- Cl adsorbed on the Al/Ni-terminated (110) surface of NiAl with 12.8 preadsorbed H atoms per nm², cell cross-section 0.94 nm^2: rev-vdW-DF2 net Bader charge on the adsorbate -0.81 e, work function change on adsorption 0.20 eV, highest harmonic wavenumber of the adsorbate 223 cm-1
- SiMe3Cl adsorbed on bare GaP(110), coverage 0.80 per nm², intact: r2SCAN+rVV10 net Bader charge on the adsorbate 0.03 e, vacuum level shift on adsorption -0.95 eV
- NH2 adsorbed on Ru(0001) already carrying 6.9 Cl adatoms per square nanometre, cell cross-section 1.02 nm^2: rev-vdW-DF2 net Bader charge on the adsorbate -0.25 e, work function change on adsorption -0.13 eV, highest harmonic wavenumber of the adsorbate 3381 cm-1
- WCl6 adsorbed on the silicon-terminated (112) face of tetragonal WSi2 already covered with 7.2 hydrogen atoms per square nanometer, cell cross-section 1.24 nm^2: rev-vdW-DF2 (remark: the layer rearranges into a higher form than its reference, and a lower one may exist; a ligand has nearly left the adsorbed molecule) net Bader charge on the adsorbate -1.27 e, work function change on adsorption 0.56 eV, highest harmonic wavenumber of the adsorbate 386 cm-1
- PH3 adsorbed on bare InAs(110), coverage 0.64 per nm², intact: r2SCAN+rVV10 net Bader charge on the adsorbate 0.11 e, vacuum level shift on adsorption -0.43 eV
- CH3OH adsorbed on Rh(211) precovered with 1.7 acac per nm², 1.78 nm² cell, acac: acetylacetonate: rev-vdW-DF2 net Bader charge on the adsorbate 0.07 e, work function change on adsorption -0.23 eV, highest harmonic wavenumber of the adsorbate 3023 cm-1
- SiH3N(CH3)2 adsorbate on the Si termination of TiSi2(111) (C54 structure) with an existing iodine adlayer of 5.9 atoms nm⁻², cell cross-section 1.36 nm^2: rev-vdW-DF2 (remark: an adsorbed state may be short-lived; the layer has a lower arrangement that the search missed) net Bader charge on the adsorbate 0.04 e, work function change on adsorption -0.31 eV, highest harmonic wavenumber of the adsorbate 3015 cm-1
- hexafluorobutadiene adsorbed on Ge(100)-(2×1), with one Cl on each dimer atom, coverage 0.78 per nm², intact: r2SCAN+rVV10 net Bader charge on the adsorbate 0.00 e, vacuum level shift on adsorption -0.06 eV
- BF3 adsorbed at the hydroxylated (111) facet of bixbyite-structured In2O3 bearing 3.4 bridging OH groups per nm², non-dissociative adsorption, θ = 0.56 nm⁻²: r2SCAN+rVV10 net Bader charge on the adsorbate -0.07 e, vacuum level shift on adsorption 0.56 eV
- atomic N adsorbed on clean Au(111), adsorbate loading of 0.86 per nm²: r2SCAN+rVV10 (remark: the real surface's reconstruction is left out) net Bader charge on the adsorbate -0.68 e, work function change on adsorption 0.15 eV, magnitude of the adsorbate's Hirshfeld spin moment 0.00 μB
- SiH3Cl/acac-covered CoSi2(111) (Si-terminated, 3.4 acac/nm²), 1.49 nm² cell, acac: acetylacetonate: rev-vdW-DF2 (remark: the layer has a lower arrangement that the search missed) net Bader charge on the adsorbate -0.01 e, work function change on adsorption 0.38 eV, highest harmonic wavenumber of the adsorbate 2221 cm-1
- CH2C on the θ-CuAl2(101) surface terminated by Al and Cu: rev-vdW-DF2 (remark: the surface itself rearranges) net Bader charge on the adsorbate -1.44 e, work function change on adsorption (one adsorbate per 1.41 nm²) -0.10 eV, highest harmonic wavenumber of the adsorbate 3028 cm-1